Simulation summary

MoGe(001) surface in P2_13, 4.9 Å film; PBEsol; surface energy: 1.8 J/m^2
WMo2S3Se3 in Cm, 2D sheet, 2 layers; PET-OMat-S+D3(BJ) (machine-learned potential); cleavage energy E_cl: 0.5 J/m^2
ordered MoS0.75Se1.25 in P3m1, Nb-on-Mo substitution (site 2 of 4), 1 in 12; r²SCAN+D3(BJ) (remark: doubtful); M_tot per cell: 0.212 μ_B; maximum local spin moment: 0.051 μ_B
Co3NiSi8 in Fmmm, Fe-on-Co substitution (site 2 of 2), 1 in 6; PET-OMat-S (machine-learned potential); energy of substitution: 0.5 eV
Hf2Se3S, sheet; LDA (remark: doubtful: the cell and its end members may not have kept one structure); alloy formation energy referenced to the corresponding HfS2 and HfSe2 sheets: 1.260 meV/atom
Hf2TiMoSi4 in Pm, Al substituting for Si (site 4 of 4), 1 in 16; PBE; electronic density of states near the Fermi level (within about 0.4 eV): 0.534 states/eV per atom
HfSSe in P2/m; HSE06@PBE; computed band gap E_g: 1.2 eV
2H-BaMnO3 in P6_3/mmc; r2SCAN (remark: not the ground state; doubtful: it includes the strain energy of another functional's geometry); E_f: -2.6 eV/atom